Calculated properties

According to PBEsol ΔSCF on r2SCAN geometries, vanadium (V, which isn't a vacancy) on Ga's site in InGaZnO4 (space group P2/m) (Ga and Zn ordered in rows, charge +2, atom: Zn with 5 O at 1.96 to 2.27 Å, 3.4 Å from the defect) (remark: such values missed their lab check, which had only other elements) has a change in zinc 2p binding energy from its perfect-crystal value of 0.78 eV.